First-principles data

We ran DFT-r2SCAN on La<sub>2</sub>MnAl<sub>3</sub> (space group #194) and found that its ΔE<sub>f</sub> is -0.44 eV per atom.
When Ca<sub>3</sub>ScAl<sub>8</sub> (space group #156) is calculated with DFT-r2SCAN, the ΔE<sub>f</sub> is -0.36 eV per atom.
We ran DFT-r2SCAN on MgFePd<sub>4</sub>Ga<sub>2</sub> (space group #123) and found that its ΔE<sub>f</sub> is -0.54 eV per atom.
When Na<sub>3</sub>Ce<sub>2</sub>AcS<sub>6</sub> (space group #12) is calculated with r2SCAN+rVV10, the ΔE<sub>f</sub> is -2.08 eV per atom.
We ran DFT-r2SCAN on Ba<sub>8</sub>RhPt<sub>2</sub>Ag (space group #10) and found that its ΔE<sub>f</sub> is -0.46 eV per atom.
We ran DFT-r2SCAN on KLiNd<sub>2</sub>Mo<sub>4</sub>O<sub>16</sub> (space group #15) and found that its ΔE<sub>f</sub> is -2.61 eV per atom.
We ran r2SCAN+rVV10 on Y<sub>3</sub>RhTe (space group #11) and found that its ΔE<sub>f</sub> is -0.91 eV per atom.
When C<sub>13</sub>H<sub>15</sub>CdI<sub>2</sub>N<sub>5</sub> (space group #2) is calculated with r2SCAN+rVV10, the ΔE<sub>f</sub> is -0.08 eV per atom.
When La<sub>2</sub>Sc<sub>3</sub>Ge<sub>4</sub> (space group #14) is calculated with DFT-r2SCAN, the ΔE<sub>f</sub> is -0.97 eV per atom.
When NbMnGe (space group I4/mmm) is calculated with DFT-r2SCAN, the ΔE<sub>f</sub> is -0.39 eV per atom.
When Se<sub>2</sub>O<sub>2</sub>F<sub>2</sub> (space group #5) is calculated with r2SCAN+rVV10, the ΔE<sub>f</sub> is -1.05 eV per atom.
When LaMgPt<sub>2</sub>Zn<sub>2</sub> (space group #164) is calculated with DFT-r2SCAN, the ΔE<sub>f</sub> is -0.86 eV per atom.
We ran DFT-r2SCAN on La<sub>2</sub>IrZn<sub>5</sub> (space group #63) and found that its ΔE<sub>f</sub> is -0.43 eV per atom.
We ran DFT-r2SCAN on LiCa<sub>2</sub>NS (space group #123) and found that its ΔE<sub>f</sub> is -1.42 eV per atom.
When KLi<sub>6</sub>RuO<sub>6</sub> (space group #166) is calculated with DFT-r2SCAN, the ΔE<sub>f</sub> is -1.85 eV per atom.
When Cu2Ag3 (space group C2/m) is calculated with DFT-r2SCAN, the ΔE<sub>f</sub> is 0.06 eV per atom.
When Sc2VRu5Si2 (space group P4/mbm) is calculated with DFT-r2SCAN, the ΔE<sub>f</sub> is -0.70 eV per atom.
We ran DFT-r2SCAN on SrZn<sub>2</sub>InGa (space group #44) and found that its ΔE<sub>f</sub> is -0.38 eV per atom.
When ThV4O12 (space group I41/acd) is calculated with DFT-r2SCAN, the ΔE<sub>f</sub> is -2.83 eV per atom.
When SrAg2Ga2 (space group I4/mmm) is calculated with DFT-r2SCAN, the ΔE<sub>f</sub> is -0.34 eV per atom.
We ran DFT-r2SCAN on Hf<sub>3</sub>Ti<sub>7</sub>Ga<sub>3</sub>Sb<sub>3</sub> (space group #189) and found that its ΔE<sub>f</sub> is -0.56 eV per atom.
We ran DFT-r2SCAN on Y2Au2Sn3 (space group Cmcm) and found that its ΔE<sub>f</sub> is -0.64 eV per atom.
When Ti3Pd2Pt3 (space group Immm) is calculated with DFT-r2SCAN, the ΔE<sub>f</sub> is -0.86 eV per atom.
When K2WOCl5 (space group I4mm) is calculated with r2SCAN+U+rVV10, the ΔE<sub>f</sub> is -1.77 eV per atom.
When WMnRuGa (space group #216) is calculated with DFT-r2SCAN, the ΔE<sub>f</sub> is -0.08 eV per atom.
When Rb2Pr2PaSe6 (space group C2/m) is calculated with r2SCAN+rVV10, the ΔE<sub>f</sub> is -1.90 eV per atom.
When YAu8Al2 (space group C2/m) is calculated with DFT-r2SCAN, the ΔE<sub>f</sub> is -0.43 eV per atom.
We ran r2SCAN+rVV10 on CsLi2BrCl2 (space group Cmcm) and found that its ΔE<sub>f</sub> is -2.06 eV per atom.
We ran DFT-r2SCAN on Y2MnC2 (yttrium manganese carbide) (space group C2/m) and found that its ΔE<sub>f</sub> is -0.38 eV per atom.
When Pd<sub>12</sub>AgB<sub>4</sub> (space group #204) is calculated with DFT-r2SCAN, the ΔE<sub>f</sub> is -0.19 eV per atom.
When Ca<sub>3</sub>Pd<sub>2</sub>As<sub>4</sub> (space group #12) is calculated with DFT-r2SCAN, the ΔE<sub>f</sub> is -1.00 eV per atom.
When Ho<sub>2</sub>Nb<sub>3</sub>Ge<sub>4</sub> (space group #62) is calculated with DFT-r2SCAN, the ΔE<sub>f</sub> is -0.83 eV per atom.